r2SCAN+rVV10 predicts that the reaction Si-H* + SiMe3(NMe2) → Si-SiMe3* + HNMe2 (ligand exchange on a hydrogen-ended surface) on (2×1)-reconstructed Si0.5Ge0.5(100) surface with each dimer atom capped by a single hydrogen atom (1.22 nm² supercell) (remark: not checked against measurements; one random arrangement of the alloy) has an E_ads of the unreacted molecule (negative = bound) of -0.45 eV, an energy of the separated products relative to the separated reactants of 0.09 eV, a reaction energy from separated reactants to adsorbed products, before desorption of -0.22 eV and an E_des of the gaseous product of 0.30 eV.
ωB97M-V//r2SCAN+rVV10 with a CCSD(T) cluster correction predicts that the reaction O-SiMe2(NMe2)* + H → O-SiMe(NMe2)* + CH4 (ligand's removal by a hydrogen atom; following O-H* + SiMe2(NMe2)2 → O-SiMe2(NMe2)* + HNMe2; the grafted Si is bonded to one O of the surface) on α-cristobalite SiO2(101) with 4.9 single silanols per nm² (1.63 nm² cell) (remark: not checked against measurements) has an E_ads of the unreacted molecule (negative = bound) of 0.02 eV, an energy of the separated products relative to the separated reactants of -0.55 eV, a reaction energy from separated reactants to adsorbed products, before desorption of -0.74 eV and an E_des of the gaseous product of 0.19 eV.
r2SCAN+rVV10 gives the reaction C2H2(g) → C2H2* (addition to dangling bonds; one C atom bonds to each site) at neighbouring atoms of two dimers in one row (bare Si and bare Si) on clean Si(001)-2×1 (2.36 nm² cell) (remark: not checked against measurements) an E_ads of the unreacted molecule (negative = bound) of -0.73 eV.